Calculated properties

Q: What does mBEEF give for Zn substituting for Cu (site 2 of 4) in Ag3Cu4 (I4mm) (12.5% Zn)?
A: The mean density of states in a window of roughly ±0.4 eV centred on E_F is 0.286 states/eV per atom.

Task: estimate the LDA result for a neutral Mo vacancy in Mo2NiTi3 (P4/mmm) (24 atoms per supercell).
Answer: mean density of states in a window of roughly ±0.4 eV centred on E_F 1.109 states/eV per atom

Q: What does HSEsol give for a neutral H interstitial defect in MnPRb (P4/nmm) (24 atoms per supercell)?
A: The mean density of states in a window of roughly ±0.4 eV centred on E_F is 0.404 states/eV per atom and the DOS spin polarization near E_F is 27.26 %.

Q: What does r2SCAN give for Bi at the Cu position in Ca2CuO3 (Immm) (x_Bi = 20%)?
A: The mean density of states in a window of roughly ±0.4 eV centred on E_F is 0.160 states/eV per atom.

Task: estimate the r2SCAN result for C substituting for N in Ba4N2F (R-3m) (1 in 8).
Answer: mean density of states in a window of roughly ±0.4 eV centred on E_F 0.243 states/eV per atom

Task: estimate the LDA result for CSi (Cm).
Answer: mean density of states in a window of roughly ±0.4 eV centred on E_F 0.077 states/eV per atom

Task: estimate the HISS result for Zn at the Au position in AuGa3Ge2La3 (P31m) (1 of 6 replaced) (remark: doubtful: the cells may differ in a second way, such as a distortion that only some of them made, so their differences needn't come from the stated change).
Answer: mean density of states in a window of roughly ±0.4 eV centred on E_F 0.332 states/eV per atom

Q: What does r2SCAN+D3(BJ) give for SeTa2 (P4/nmm)?
A: The mean density of states in a window of roughly ±0.4 eV centred on E_F is 0.561 states/eV per atom.

Q: What does optPBE-vdW give for Pd substituting for Pt in Pt2Ag (I4/mmm) (1 in 18)?
A: The mean density of states in a window of roughly ±0.4 eV centred on E_F is 1.107 states/eV per atom.

Task: estimate the r2SCAN result for a neutral N vacancy (next to 4 Al) in Al4As3Ga2N3 (P3m1) (36 atoms per supercell).
Answer: mean density of states in a window of roughly ±0.4 eV centred on E_F 0.146 states/eV per atom

Q: What does HSE06 give for V3BC (Cmcm)?
A: The mean density of states in a window of roughly ±0.4 eV centred on E_F is 0.263 states/eV per atom.

Task: estimate the PBEsol result for La6Mg2Pt (P-62m).
Answer: mean density of states in a window of roughly ±0.4 eV centred on E_F 1.204 states/eV per atom

Q: What does PBEsol give for kagome KSb5V3?
A: The mean density of states in a window of roughly ±0.4 eV centred on E_F is 0.600 states/eV per atom.

Task: estimate the PBEsol result for B6Ta2W (R-3m).
Answer: mean density of states in a window of roughly ±0.4 eV centred on E_F 0.360 states/eV per atom, Voigt–Reuss–Hill shear modulus 184.2 GPa, Hill-averaged Young's modulus 463.1 GPa, frequency of the highest optical mode at Γ in the computed cell 849.9 cm-1, mixing enthalpy with respect to P6/mmm TaB2 and P6/mmm WB2 2.251 meV per atom and Poisson's ratio (Voigt–Reuss–Hill average) 0.257

Q: What does PBEsol give for GeHfSiTa3 (C2)?
A: The mean density of states in a window of roughly ±0.4 eV centred on E_F is 0.563 states/eV per atom and the mixing enthalpy with respect to Fmm2 HfTa3Si2 and Fmm2 HfTa3Ge2 is 4.980 meV per atom.

Task: estimate the rVV10 result for Mo4S10Ta (Cm).
Answer: mean density of states in a window of roughly ±0.4 eV centred on E_F 0.257 states/eV per atom

Q: What does HISS give for a neutral Cu vacancy in Ag2CuSn (P4/mmm) (32-atom cell)?
A: The mean density of states in a window of roughly ±0.4 eV centred on E_F is 0.248 states/eV per atom.

Q: What does r2SCAN+SOC give for AlPd3Sc2 (P-3m1)?
A: The mean density of states in a window of roughly ±0.4 eV centred on E_F is 0.524 states/eV per atom.

Q: What does r2SCAN give for Hf at the Y position in AgMg2Y (Cmcm) (1 of 8 replaced)?
A: The mean density of states in a window of roughly ±0.4 eV centred on E_F is 0.590 states/eV per atom.

Q: What does SG4 give for a neutral C self-interstitial in C6HfTa5 (C2/m) (36 atoms per supercell)?
A: The mean density of states in a window of roughly ±0.4 eV centred on E_F is 0.275 states/eV per atom.

Task: estimate the r2SCAN result for a neutral C vacancy in C2CuNZr4 (R-3m) (32 atoms per supercell) (remark: doubtful: the cells may differ in a second way, such as a distortion that only some of them made, so their differences needn't come from the stated change).
Answer: mean density of states in a window of roughly ±0.4 eV centred on E_F 0.468 states/eV per atom

Task: estimate the BEEF-vdW result for In (P63/m).
Answer: mean density of states in a window of roughly ±0.4 eV centred on E_F 0.480 states/eV per atom

Task: estimate the PBEsol result for Ga at the Al position in Al2C3N3Ti8 (P-3m1) (x_Ga = 12.5%).
Answer: mean density of states in a window of roughly ±0.4 eV centred on E_F 0.321 states/eV per atom

Q: What does HSE06 give for P substituting for C (next to 3 Ta and 3 V) in TaNbVC2 (R3m) (1 in 14)?
A: The mean density of states in a window of roughly ±0.4 eV centred on E_F is 0.308 states/eV per atom.